Simulation summary

Ta3Co2 [I4/mmm] / r²SCAN / density of states within about 0.2 eV of the Fermi level 1.124 states/eV per atom
RuBi2 [Pnnm] / LDA (VWN) / density of states within about 0.2 eV of the Fermi level 0.284 states/eV per atom
tetragonal Ti2Cu3 [P4/nmm], +2.4% biaxial strain in the (001) plane / HLE17 / density of states within about 0.2 eV of the Fermi level 0.580 states/eV per atom / spin polarisation near the Fermi level 4.92 % / largest spin moment on one atom 0.847 μB
cubic ScPd2Li [Fm-3m], on the lattice of ScPd2Pb / MS2 / density of states within about 0.2 eV of the Fermi level 0.517 states/eV per atom / mean Fermi velocity 5.581 10⁵ m/s
tetragonal FeCo2Ga3 [P4/mmm] / r²SCAN (remark: doubtful: the average over energy may be far from the value at the Fermi level itself, and can even change the other way) / density of states within about 0.2 eV of the Fermi level 0.688 states/eV per atom
Pd3Cu3Sn2 [Pmmm], on the lattice of Ni3Cu3Sn2 / WC / density of states within about 0.2 eV of the Fermi level 0.355 states/eV per atom
tetragonal Sc3PtMn2 [P4/mmm] / HSE06 / density of states within about 0.2 eV of the Fermi level 0.550 states/eV per atom / spin polarisation near the Fermi level -8.47 % / shear modulus (Hill average) 47.29 GPa / Young's modulus (Hill average) 119.2 GPa / elastic constant C11 139.2 GPa / elastic constant C12 65.65 GPa
tetragonal Rh8Cu [I4/mmm], +4.5% shear strain between [001] and [100] / PBEsol / density of states within about 0.2 eV of the Fermi level 1.665 states/eV per atom / energy relative to the unstrained cell 13.92 meV/atom / shear stress 7.333 GPa
YFeIrSi2 [I-4m2] / HISS+SOC / density of states within about 0.2 eV of the Fermi level 0.260 states/eV per atom
cubic PaRu2In [Fm-3m] / r²SCAN (remark: doubtful: the average over energy may be far from the value at the Fermi level itself, and can even change the other way) / density of states within about 0.2 eV of the Fermi level 0.993 states/eV per atom / mean Fermi velocity 1.231 10⁵ m/s
trigonal Ag2Ni [P-3m1] / WC / density of states within about 0.2 eV of the Fermi level 0.694 states/eV per atom / mean Fermi velocity 4.396 10⁵ m/s
orthorhombic Rb2CuPo2 [Ibam], +1.5% biaxial strain in the (001) plane / LDA / density of states within about 0.2 eV of the Fermi level 0.913 states/eV per atom
rhombohedral ScAuTe2 [R-3m] / r²SCAN+SOC / density of states within about 0.2 eV of the Fermi level 0.097 states/eV per atom
trigonal Ga4NP2As [P3m1] / PBEsol / density of states within about 0.2 eV of the Fermi level 0.065 states/eV per atom
hexagonal PtZn2Ge [P6_3/mmc], +1.5% biaxial strain in the (0001) plane / r²SCAN / density of states within about 0.2 eV of the Fermi level 0.159 states/eV per atom / energy relative to the unstrained cell 7.102 meV/atom / mean in-plane stress, positive in tension 4.641 GPa
MgTi2C [R-3m], +1.8% shear strain between [11-20] and [0001] / v2-sregTM / density of states within about 0.2 eV of the Fermi level 0.531 states/eV per atom / mean Fermi velocity 2.763 10⁵ m/s
tetragonal Ti4RuCo4Ni [P4/mmm], -1.5% biaxial strain in the (001) plane / PBEsol / density of states within about 0.2 eV of the Fermi level 1.007 states/eV per atom / energy relative to the unstrained cell 7.854 meV/atom / mean in-plane stress, positive in tension -6.168 GPa
orthorhombic TiMnPdCd [Pmmm] / PBEsol (remark: doubtful) / density of states within about 0.2 eV of the Fermi level 0.836 states/eV per atom / mean Fermi velocity 2.575 10⁵ m/s / spin polarisation near the Fermi level -52.41 % / largest spin moment on one atom 2.418 μB
tetragonal PbHgZnTe3 [I4mm], at 1 GPa / PBEsol / density of states within about 0.2 eV of the Fermi level 0.454 states/eV per atom
MoReSe4, free-standing 2D crystal, -0.5% uniaxial strain along a shortest lattice vector / WC / density of states within about 0.2 eV of the Fermi level 0.396 states/eV per atom / energy relative to the unstrained cell 0.105 meV/atom / uniaxial stress, positive in tension -0.477 N/m
KCd2Hg2As3 [R-3m] / vdW-DF-cx / density of states within about 0.2 eV of the Fermi level 0.059 states/eV per atom
Pu2Co [P-62m], +3.6% biaxial strain in the (0001) plane / LDA / density of states within about 0.2 eV of the Fermi level 3.716 states/eV per atom / spin polarisation near the Fermi level 69.00 % / largest spin moment on one atom 4.750 μB
tetragonal SrAu2Ga2 [P4/nmm], at 4 GPa / HSEsol+SOC / density of states within about 0.2 eV of the Fermi level 0.342 states/eV per atom
tetragonal Rb2Al2PbSn [P4mm], on the lattice of Rb2In2PbSn / HSE06 (remark: doubtful) / density of states within about 0.2 eV of the Fermi level 0.310 states/eV per atom
rhombohedral Sc2Y2GaAs5 [R-3m] / r²SCAN / density of states within about 0.2 eV of the Fermi level 0.162 states/eV per atom
cubic K2ZrTaO6 [Fm-3m], +1.5% biaxial strain in the (001) plane / LDA / density of states within about 0.2 eV of the Fermi level 0.514 states/eV per atom / energy relative to the unstrained cell 7.913 meV/atom / mean in-plane stress, positive in tension 6.112 GPa
RbNiF6 [R-3m], on the lattice of RbPdF6 / LDA / density of states within about 0.2 eV of the Fermi level 0.900 states/eV per atom / spin polarisation near the Fermi level -79.12 % / largest spin moment on one atom 0.385 μB
orthorhombic BaSnBi2 [Cmcm], +3% biaxial strain in the (100) plane / r²SCAN / density of states within about 0.2 eV of the Fermi level 0.475 states/eV per atom / energy relative to the unstrained cell 5.930 meV/atom / mean in-plane stress, positive in tension 0.827 GPa
orthorhombic Lu3In5 [Cmmm] / HSE06 / density of states within about 0.2 eV of the Fermi level 0.460 states/eV per atom / shear modulus (Hill average) 30.33 GPa / Young's modulus (Hill average) 77.92 GPa / Poisson's ratio (Hill average) 0.284 / longitudinal speed of sound in a polycrystal 3.304 km/s / transverse speed of sound in a polycrystal 1.813 km/s
trigonal Pt2ZnGe2 [P-3m1], at 4 GPa / rVV10 / density of states within about 0.2 eV of the Fermi level 0.421 states/eV per atom
monoclinic Hf5ZrC2 [C2], on the lattice of Hf5ZrO2 / optB88-vdW / density of states within about 0.2 eV of the Fermi level 0.757 states/eV per atom
GeSiC [I-4m2], -1.5% biaxial strain in the (001) plane / PBEsol / density of states within about 0.2 eV of the Fermi level 0.199 states/eV per atom / energy relative to the unstrained cell 4.411 meV/atom / mean in-plane stress, positive in tension -3.683 GPa